[DFT (PBEsol)] monoclinic intermetallic CuIn (C2/m), Hg-on-In substitution (HgIn) (next to 6 Cu and 6 In), 1 out of 15: substitution energy = -0.12 eV
[PET-OMAD-S (machine-learned potential)] monoclinic Y₆AsSe₅ (C2/m): formation energy = -1.84 eV per atom
[DFT (r2SCAN)] trigonal intermetallic CoAu₂AgIn (P3m1): formation energy = 0.08 eV per atom
[hybrid DFT (HSE06)] trigonal titanium tantalum aluminum carbide (Ti₅TaAl₂C₄) (P3̄m1), neutral vacancy on the Ta sublattice (VTa), calculated in a cell of 48 atoms: DOS within ~0.4 eV of E_F = 0.206 states/eV per atom
[hybrid DFT (HSE06)] Zr₃Se₄Te₂, isolated sheet: a-axis lattice constant = 3.866 Å, b lattice parameter = 20.02 Å, vertical height h between the lowest and highest atoms = 3.740 Å
[PET-OMat-S (machine-learned potential)] monoclinic intermetallic Mg₅ZnIn₂ (C2/m), Cd-on-In substitution (CdIn), 1 out of 8: substitution energy = -0.05 eV
[DFT (PBEsol)] Ta7Mo (P2/m), W substituting for Ta (site 2 of 4), 1 in 28: substitution energy = -0.14 eV
[hybrid DFT (HSE06)] monoclinic barium ruthenium oxide (BaRu₂O₈) (C2/m), (110) surface plane, 14.1 Å thick film: net magnetic moment μ = 0.18 μ_B/atom
[hybrid DFT (HSE06)] orthorhombic intermetallic Fr₃RbCu₄ (Pmmm): theoretical electronic band gap = 0.00 eV
[r2SCAN+rVV10] tetragonal indium sulfide (I4₁/amd), Pb-on-In substitution (PbIn) (site 2 of 3), 1 out of 16: substitution energy = 1.58 eV
[hybrid DFT (HSE06)] Ba3MnN3 (P63/m) (remark: doubtful: the cells may be in different spin or electronic states, so their differences needn't come from the stated change): DOS within ~0.4 eV of E_F = 0.237 states/eV per atom, spin polarisation of the electronic states near the Fermi level = 62.36 %, largest local spin magnetic moment μ_spin = 1.481 μB
[HISS] Na2PbMnBr6 (R3): theoretical widest band gap in the vicinity of the Fermi level = 4.319 eV, theoretical highest occupied to lowest unoccupied eigenvalue gap = 4.319 eV, largest local spin magnetic moment μ_spin = 4.698 μB
[rev-vdW-DF2] SbAs5S3Se6 (Cm): median of the energy distribution of optical transitions = 2.150 eV, mixing enthalpy with respect to R3̄m Sb₂SSe₂ and R3̄m As₂SSe₂ = 5.637 meV per atom
[DFT (LDA)] trigonal lithium uranium nitride (Li₂UN₂) (P3̄m1): DOS within ~0.2 eV of E_F = 0.976 states/eV per atom, spin polarisation of the electronic states near the Fermi level = 33.00 %, largest local spin magnetic moment μ_spin = 1.124 μB
[rev-vdW-DF2] intermetallic MgRhZn, (001) thin film, thickness: approx. 14 Å, indexing: ordered cell, substitution: In for outermost Mg: work function Φ = 4.33 eV
[SevenNet-l3i5 (machine-learned potential)] tetragonal KNaTlPO₄ (I4̄): cell volume per atom = 16.7 Å^3/atom
[DFT (PBEsol)] trigonal Ti₄Si₂CN (P3̄m1), Ge-on-Si substitution (GeSi), 1 out of 8: DOS within ~0.4 eV of E_F = 0.411 states/eV per atom
[DFT (LDA)] monoclinic vanadium ditelluride, isolated sheet, 1-layer-thick film (remark: doubtful: it includes the strain energy of another functional's geometry): formation energy = -0.15 eV per atom
[vdW-DF-cx] MnPtCuAl (F-43m), (110) surface, 10.6 Å film: work function Φ = 4.55 eV
[hybrid DFT (HSE06)] CaFe2BiO6 (R3), Ru substituting for Fe (site 2 of 2), 1 in 8: net spin magnetic moment per cell = 36 μB, largest local spin magnetic moment μ_spin = 4.118 μB
[rVV10] TaWMo2Se8 (Imm2), Nb substituting for Mo, 1 in 4: DOS within ~0.4 eV of E_F = 0.482 states/eV per atom
[DFT (r2SCAN)] tetragonal intermetallic NbIr (P4/mmm), Li-on-Ir substitution (LiIr), 1 out of 16: substitution energy = 1.64 eV
[DFT (PBEsol)] Ru3IrCo3 (P3m1), Mn substituting for Ru (site 6 of 6), 16.7% Mn: DOS within ~0.4 eV of E_F = 1.098 states/eV per atom, spin polarisation of the electronic states near the Fermi level = -8.95 %, net spin magnetic moment per cell = 8.032 μB, largest local spin magnetic moment μ_spin = 1.726 μB
[r2SCAN+rVV10] monoclinic nickel palladium carbide (Ni₃Pd₃C₂) (C2): DOS within ~0.4 eV of E_F = 0.483 states/eV per atom